Compound	Case	Theory	Remark	Quadrupolar coupling C_Q(²H) [MHz]	Quadrupole asymmetry parameter η
amorphous In-Ga oxide (In:Ga = 2:1)	H atom (neighbours Ga at 1.58 Å (which has 3 O), In at 2.20 Å (5 O); nearest O at 2.54 and 2.65 Å; H at 2.15 Å) at an O vacancy holding two H (charge 0; as two H on metals; the missing O was bonded to 2 In and 2 Ga; nearest metals Ga at 2.0 Å, Ga at 2.0 Å, In at 2.6 Å, In at 2.6 Å and Ga at 3.5 Å)	DFT-r2SCAN	such values missed their lab check, which had only other elements; a learned potential made the glass	0.080	0.11